DD-r2SCAN run on β-Si3N4, Rh in an interstitial position (Rh_i), total magnetic moment 1 μB for q = 0 and 0 μB for q = -1 (remark: such values missed their lab check) finished: E_rel (q = 0, from the q = -1 geometry) = 1.08 eV, Huang–Rhys factor on the q = 0 potential energy surface, starting from the q = -1 structure = 48, effective phonon energy ħΩ in charge state 0, along the 0/-1 configuration coordinate = 19 meV, E_rel (q = -1, from the q = 0 geometry) = 1.26 eV, Huang–Rhys factor on the q = -1 potential energy surface, starting from the q = 0 structure = 49, effective phonon energy ħΩ in charge state -1, along the 0/-1 configuration coordinate = 22 meV
HISS run on corundum (Al2O3), Ir in an interstitial position (Ir_i), total magnetic moment 0 μB for q = -1 and 1 μB for q = -2 (remark: the same atoms are lower as another defect; such values missed their lab check) finished: E_rel (q = -1, from the q = -2 geometry) = 2.90 eV
DD-r2SCAN run on alpha-quartz SiO2, Pt in an interstitial position (Pt_i), spin magnetic moments of 1 and 0 μB in charge states -1 and -2, respectively, metastable in charge state -1 (remark: one charge is never the lowest (negative U); such values missed their lab check) finished: E_rel (q = -1, from the q = -2 geometry) = 1.01 eV, Huang–Rhys factor on the q = -1 potential energy surface, starting from the q = -2 structure = 40, effective phonon energy ħΩ in charge state -1, along the -1/-2 configuration coordinate = 18 meV, E_rel (q = -2, from the q = -1 geometry) = 1.09 eV, Huang–Rhys factor on the q = -2 potential energy surface, starting from the q = -1 structure = 44, effective phonon energy ħΩ in charge state -2, along the -1/-2 configuration coordinate = 18 meV
r2SCAN+rVV10 with HSE06 band edges run on α-Sb2Te3, Mo in an interstitial position (Mo_i) (remark: an unsure finite-size correction; a lower state may be missing; unreliable, as a larger cell changes the relaxation energy greatly; this method missed its lab check on levels) finished: Franck–Condon relaxation energy on electron trapping by the +1 charge state = 0.17 eV
DD-r2SCAN run on 4H-SiC, Mo in an interstitial position (Mo_i), total magnetic moment 1 μB for q = +1 and 0 μB for q = 0 (remark: such values missed their lab check) finished: E_rel (q = +1, from the q = 0 geometry) = 0.42 eV, Huang–Rhys factor on the q = +1 potential energy surface, starting from the q = 0 structure = 8.1, effective phonon energy ħΩ in charge state +1, along the +1/0 configuration coordinate = 44 meV, E_rel (q = 0, from the q = +1 geometry) = 0.38 eV, Huang–Rhys factor on the q = 0 potential energy surface, starting from the q = +1 structure = 7.0, effective phonon energy ħΩ in charge state 0, along the +1/0 configuration coordinate = 47 meV
DD-r2SCAN run on InGaZnO4 (space group P2/m, No. 10), oxygen divacancy (V_O–V_O), cation-ordered structure, O site coordinated by 3 In + 1 Zn (mean distance 2.12 Å) and O site coordinated by 3 In + 1 Zn (mean distance 2.12 Å), total magnetic moment 1 μB for q = +1 and 0 μB for q = 0, metastable configuration at q = 0 (remark: one charge is never the lowest (negative U); such values missed their lab check) finished: E_rel (q = +1, from the q = 0 geometry) = 1.21 eV, Huang–Rhys factor on the q = +1 potential energy surface, starting from the q = 0 structure = 69, effective phonon energy ħΩ in charge state +1, along the +1/0 configuration coordinate = 15 meV, E_rel (q = 0, from the q = +1 geometry) = 0.84 eV, Huang–Rhys factor on the q = 0 potential energy surface, starting from the q = +1 structure = 47, effective phonon energy ħΩ in charge state 0, along the +1/0 configuration coordinate = 13 meV
HISS run on monoclinic HfO2 (space group P21/c, No. 14), P incorporated on the Hf sublattice (P_Hf), spin magnetic moments of 0 and 1 μB in charge states +1 and 0, respectively, metastable in charge state +1 (remark: one charge is never the lowest (negative U); from an extrapolated curve; such values missed their lab check) finished: E_rel (q = 0, from the q = +1 geometry) = 4.01 eV
r²SCAN run on AlN, C incorporated on the N sublattice (C_N), total magnetic moment 1 μB for q = 0 and 0 μB for q = -1 (remark: this level is far from its measurements; such values missed their lab check) finished: E_rel (q = 0, from the q = -1 geometry) = 0.68 eV, Huang–Rhys factor on the q = 0 potential energy surface, starting from the q = -1 structure = 10, effective phonon energy ħΩ in charge state 0, along the 0/-1 configuration coordinate = 58 meV, E_rel (q = -1, from the q = 0 geometry) = 0.77 eV, Huang–Rhys factor on the q = -1 potential energy surface, starting from the q = 0 structure = 11, effective phonon energy ħΩ in charge state -1, along the 0/-1 configuration coordinate = 64 meV
HSE06 run on Si, H–Pt defect pair (H_i–Pt_Si), total magnetic moment 0 μB for q = +1 and 1 μB for q = 0 (remark: such values missed their lab check) finished: E_rel (q = +1, from the q = 0 geometry) = 0.14 eV, Huang–Rhys factor on the q = +1 potential energy surface, starting from the q = 0 structure = 9.1, effective phonon energy ħΩ in charge state +1, along the +1/0 configuration coordinate = 15 meV, E_rel (q = 0, from the q = +1 geometry) = 0.18 eV, Huang–Rhys factor on the q = 0 potential energy surface, starting from the q = +1 structure = 15, effective phonon energy ħΩ in charge state 0, along the +1/0 configuration coordinate = 12 meV
HSE06 run on wurtzite GaN (space group P63mc), Ir on Ga's site, net spin 0 μB at charge +2 and 1 μB at charge +1 (remark: such values missed their lab check) finished: E_rel (q = +2, from the q = +1 geometry) = 0.62 eV, Huang–Rhys factor on the q = +2 potential energy surface, starting from the q = +1 structure = 14, effective phonon energy ħΩ in charge state +2, along the +2/+1 configuration coordinate = 39 meV, E_rel (q = +1, from the q = +2 geometry) = 0.65 eV, Huang–Rhys factor on the q = +1 potential energy surface, starting from the q = +2 structure = 14, effective phonon energy ħΩ in charge state +1, along the +2/+1 configuration coordinate = 40 meV
DD-r2SCAN run on monoclinic Ga2O3, Fe incorporated on the Ga sublattice (Fe_Ga), Ga site in a shell of 6 O, mean radius 2.00 Å, charge states +1 and 0 with net moments of 4 μB and 5 μB respectively (remark: the spin is unsure; such values missed their lab check) finished: E_rel (q = +1, from the q = 0 geometry) = 0.90 eV, Huang–Rhys factor on the q = +1 potential energy surface, starting from the q = 0 structure = 20, effective phonon energy ħΩ in charge state +1, along the +1/0 configuration coordinate = 37 meV, E_rel (q = 0, from the q = +1 geometry) = 1.16 eV, Huang–Rhys factor on the q = 0 potential energy surface, starting from the q = +1 structure = 25, effective phonon energy ħΩ in charge state 0, along the +1/0 configuration coordinate = 40 meV
HSE06 run on ZnO, Mn incorporated on the Zn sublattice (Mn_Zn), total magnetic moment 4 μB for q = +1 and 5 μB for q = 0 (remark: such values missed their lab check) finished: E_rel (q = +1, from the q = 0 geometry) = 1.06 eV, Huang–Rhys factor on the q = +1 potential energy surface, starting from the q = 0 structure = 22, effective phonon energy ħΩ in charge state +1, along the +1/0 configuration coordinate = 44 meV, E_rel (q = 0, from the q = +1 geometry) = 1.24 eV, Huang–Rhys factor on the q = 0 potential energy surface, starting from the q = +1 structure = 28, effective phonon energy ħΩ in charge state 0, along the +1/0 configuration coordinate = 41 meV
r²SCAN run on zinc-blende SiGe (space group F-43m), Nb on Si's site, an ordered alloy, net spin 1 μB at charge 0 and 2 μB at charge -1 (remark: such values missed their lab check) finished: E_rel (q = 0, from the q = -1 geometry) = 0.03 eV, Huang–Rhys factor on the q = 0 potential energy surface, starting from the q = -1 structure = 1.5, effective phonon energy ħΩ in charge state 0, along the 0/-1 configuration coordinate = 19 meV, E_rel (q = -1, from the q = 0 geometry) = 0.03 eV, Huang–Rhys factor on the q = -1 potential energy surface, starting from the q = 0 structure = 1.5, effective phonon energy ħΩ in charge state -1, along the 0/-1 configuration coordinate = 20 meV
DD-r2SCAN run on monoclinic ZrO2, Hg incorporated on the Zr sublattice (Hg_Zr), spin magnetic moments of 0 and 1 μB in charge states 0 and -1, respectively, metastable in charge state 0 (remark: a lower electronic state was found; one charge is never the lowest (negative U); such values missed their lab check) finished: E_rel (q = 0, from the q = -1 geometry) = 1.26 eV, Huang–Rhys factor on the q = 0 potential energy surface, starting from the q = -1 structure = 36, effective phonon energy ħΩ in charge state 0, along the 0/-1 configuration coordinate = 30 meV, E_rel (q = -1, from the q = 0 geometry) = 1.22 eV, Huang–Rhys factor on the q = -1 potential energy surface, starting from the q = 0 structure = 51, effective phonon energy ħΩ in charge state -1, along the 0/-1 configuration coordinate = 20 meV
HISS run on bixbyite In2O3, S incorporated on the O sublattice (S_O), spin magnetic moments of 0 and 1 μB in charge states +4 and +3, respectively, metastable in charge state +4 (remark: the same atoms are lower as another defect; a lower electronic state was found; one charge is never the lowest (negative U); from an extrapolated curve; such values missed their lab check) finished: E_rel (q = +3, from the q = +4 geometry) = 3.38 eV
HISS run on Si2N2O (space group Cmc21, No. 36), Si-site vacancy (V_Si), spin magnetic moments of 0 and 1 μB in charge states 0 and -1, respectively, metastable in charge state 0 (remark: a lower electronic state was found; one charge is never the lowest (negative U); such values missed their lab check) finished: E_rel (q = 0, from the q = -1 geometry) = 2.07 eV, E_rel (q = -1, from the q = 0 geometry) = 2.85 eV
DD-r2SCAN run on InP, Ga incorporated on the P sublattice (Ga_P), total magnetic moment 2 μB for q = 0 and 1 μB for q = -1 (remark: the spin is unsure; such values missed their lab check) finished: E_rel (q = 0, from the q = -1 geometry) = 0.23 eV, Huang–Rhys factor on the q = 0 potential energy surface, starting from the q = -1 structure = 16, effective phonon energy ħΩ in charge state 0, along the 0/-1 configuration coordinate = 13 meV, E_rel (q = -1, from the q = 0 geometry) = 0.27 eV, Huang–Rhys factor on the q = -1 potential energy surface, starting from the q = 0 structure = 17, effective phonon energy ħΩ in charge state -1, along the 0/-1 configuration coordinate = 15 meV
r²SCAN run on HfZrO4 (space group Pc, No. 7), Y incorporated on the Hf sublattice (Y_Hf), total magnetic moment 1 μB for q = 0 and 0 μB for q = -1 (remark: the same atoms are lower as another defect; from an extrapolated curve; such values missed their lab check) finished: E_rel (q = 0, from the q = -1 geometry) = 0.79 eV, Huang–Rhys factor on the q = 0 potential energy surface, starting from the q = -1 structure = 27
HSE06 run on CuAu-type InGaAs2, Tc on Ga's site, net spin 1 μB at charge +1 and 0 μB at charge 0 (remark: such values missed their lab check) finished: E_rel (q = +1, from the q = 0 geometry) = 0.07 eV, Huang–Rhys factor on the q = +1 potential energy surface, starting from the q = 0 structure = 3.6, effective phonon energy ħΩ in charge state +1, along the +1/0 configuration coordinate = 18 meV, E_rel (q = 0, from the q = +1 geometry) = 0.08 eV, Huang–Rhys factor on the q = 0 potential energy surface, starting from the q = +1 structure = 3.6, effective phonon energy ħΩ in charge state 0, along the +1/0 configuration coordinate = 19 meV
HSE06 run on GaP, W incorporated on the Ga sublattice (W_Ga), total magnetic moment 2 μB for q = +1 and 1 μB for q = 0 (remark: such values missed their lab check) finished: E_rel (q = +1, from the q = 0 geometry) = 0.09 eV, Huang–Rhys factor on the q = +1 potential energy surface, starting from the q = 0 structure = 3.3, effective phonon energy ħΩ in charge state +1, along the +1/0 configuration coordinate = 23 meV, E_rel (q = 0, from the q = +1 geometry) = 0.09 eV, Huang–Rhys factor on the q = 0 potential energy surface, starting from the q = +1 structure = 3.3, effective phonon energy ħΩ in charge state 0, along the +1/0 configuration coordinate = 23 meV